Computed values

Crystal, System, Method, Remark, Result
non-crystalline Al2O3 carrying 7.2 OH per nm² of surface, "surface Al atom (bonded to 5 O, and to Br of the adsorbate; 2.0 Å below the adsorbate-free surface's top heavy atom) beside intact adsorbed HfBr4, coverage 0.90 per nm²", HSE06 ΔSCF on r2SCAN+rVV10 geometries, "its lab check passed, but had no case like this; one small patch, and a learned potential made the glass; the surface is metastable, as it has a lower form; its calibration, in a metal, may not carry over; a bond of the surface opens", "core-level Al 2p3/2 binding energy (from the vacuum level of the adsorbate-free surface, calibrated to one measured line) 79.69 eV"
bare RuAl(110), "surface Al atom (bonded to 6 Ru and Al, and to O of the adsorbate; 0.1 Å above the adsorbate-free surface's top heavy atom; one of 2 alike) beside intact adsorbed Si(OEt)4, coverage 1.00 per nm²", PBEsol ΔSCF on r2SCAN+rVV10 geometries, "its lab check passed, but had no case like this; its calibration, in a metal, may not carry over; at best metastable, as a reacted form is lower", "core-level Al 2p3/2 binding energy (from the Fermi level, calibrated to one measured line) 72.23 eV"